First-principles data

amorphous SiO2 with 4.1 OH/nm², reaction O-H* + Mo(cht)(CO)3 → O-Mo(CO)3(cht·H)* (Mo(cht)(CO)3 = tricarbonyl(cycloheptatriene)molybdenum) at a full inhibitor layer of (dimethylamino)trimethylsilane (bound by SiMe3(NMe2) + H* → SiC3H9* + C2H7N; 2.8 per nm²), less one molecule per cell,, A = 1.45 nm², P = 10 Pa / transition-state theory on optB88-vdW//r2SCAN+rVV10 (remark: not checked against measurements; from a constrained structure, not a true saddle; one patch of a glass that a learned potential made; the product can fall back, so it assumes a further step that takes 1 s; the slab has a lower form; with estimated vibrations) / log10 of net reaction events per site per second at 150 °C, disregarding competing reactions -10.2 / log10 of net reaction events per site per second at 250 °C, disregarding competing reactions -11.0 / log10 of net reaction events per site per second at 350 °C, disregarding competing reactions -11.5